β-Si3N4(0001) surface with initial F and NH coverages of 6.0 and 6.0 nm⁻², respectively, after uptake of 4.0 HF per nm², removal of one surface atom as NH3(g), A = 1.50 nm² per surface cell / rev-vdW-DF2//r²SCAN+rVV10 (remark: not checked against measurements; a rebuilt layer, which a real surface needn't reach; an upper bound) / ΔE_removal at the most favorable site found, with any ligands drawn from the surface: 0.90 eV
Ge(100)(2×1)-H (one H atop each dimer atom) with 4.7 Cl per nm² substituted for H, removal of one surface atom as GeCl(g), A = 1.28 nm² per surface cell / r²SCAN+rVV10 (remark: not checked against measurements; an upper bound) / ΔE_removal at the most favorable site found, with any ligands drawn from the surface: 4.80 eV
tetragonal SrTiO3(001) (TiO2 termination), clean at the outset, after O→Cl exchange of 2.5 O per nm² with 2 Cl per O removed, removal of one surface atom as SrCl2(g), A = 1.21 nm² per surface cell / r²SCAN+rVV10 (remark: not checked against measurements; an upper bound) / ΔE_removal at the most favorable site found, with any ligands drawn from the surface: 6.68 eV